Simulation summary

NiAs-type CrTe (#194) / GGA-PBE / DOS within ~0.2 eV of EF: 0.558 states/eV per atom / mean magnitude of the group velocity on the Fermi surface: 3.750 10⁵ m/s / spin polarisation of the electronic states near the Fermi level: 41.73 % / highest spin magnetic moment among all atomic sites: 3.361 Bohr magnetons; vs measured: ordered moment 2.45 μB (NiAs type, for Cr)